Si2O3F2 (space group I-42d) was studied in r2SCAN, where its electronic permittivity by r2SCAN equals 1.53.
Within r2SCAN, TlCuS (space group P4/nmm) is found to have an electronic permittivity by r2SCAN of 13.28.
Within r2SCAN, NaLiBa2F6 (space group Fm-3m) is found to have an electronic permittivity by r2SCAN of 2.44.
ZrCuSiAs-type LaZnAsO was studied in r2SCAN, where its electronic permittivity by r2SCAN equals 8.85.
Within r2SCAN, zircon (ZrSiO4) is found to have an electronic permittivity by r2SCAN of 3.87. Experimentally, it has an electronic permittivity of 3.84 (zircon, at optical frequencies, approximate).
the barium nickel hydride Ba2NiH6 (space group Cmce) was studied in r2SCAN, where its electronic permittivity by r2SCAN equals 6.27.
TiSiP2N6 (space group C2/c) was studied in r2SCAN, where its electronic permittivity by r2SCAN equals 7.11.
Within r2SCAN, thorium tetrachloride (ThCl4) (space group I4_1/a) is found to have an electronic permittivity by r2SCAN of 3.69.
CsSbBr6 (space group R-3m) was studied in r2SCAN, where its electronic permittivity by r2SCAN equals 4.15.
Within r2SCAN, potassium hexafluorophosphate (KPF6) (space group R-3m) is found to have an electronic permittivity by r2SCAN of 1.86.
PbBiO2F (space group P-1) was studied in r2SCAN, where its electronic permittivity by r2SCAN equals 4.75.
NaAl3P2Se2 (space group P-4m2) was studied in r2SCAN, where its electronic permittivity by r2SCAN equals 5.38.
Within r2SCAN, Cs2LiAuCl6 (space group I4/mmm) is found to have an electronic permittivity by r2SCAN of 3.70.
Within r2SCAN, the lead lutetium silver fluoride PbLuAgF6 (space group P-6) is found to have an electronic permittivity by r2SCAN of 3.10.
LiAlH4 (space group I-4) was studied in r2SCAN, where its electronic permittivity by r2SCAN equals 2.23.
Within r2SCAN, NaMgAs (space group P4/nmm) is found to have an electronic permittivity by r2SCAN of 6.63.
Within r2SCAN, CuPS3 (space group C222) is found to have an electronic permittivity by r2SCAN of 7.51.
Within r2SCAN, I-copper tungsten sulfide is found to have an electronic permittivity by r2SCAN of 6.31.
lutetium stannate (Lu2Sn2O7) (space group Fd-3m) was studied in r2SCAN, where its electronic permittivity by r2SCAN equals 4.04.
Within r2SCAN, triclinic K2Mo4O13 is found to have an electronic permittivity by r2SCAN of 3.40.
Within r2SCAN, the cesium lithium cadmium oxide CsLiCd3O4 (space group Cm) is found to have an electronic permittivity by r2SCAN of 4.50.
the barium strontium bismuth oxide Ba2Sr2Bi2O9 (space group P-3m1) was studied in r2SCAN, where its electronic permittivity by r2SCAN equals 4.59.
the barium copper thorium selenide BaCu2ThSe4 (space group Cm) was studied in r2SCAN, where its electronic permittivity by r2SCAN equals 6.69.
titanium dioxide(B) (space group C2/m) was studied in r2SCAN, where its electronic permittivity by r2SCAN equals 5.49. Experimentally, TiO2 (rutile, P42/mnm) has an electronic permittivity of 7.33 (low temperature).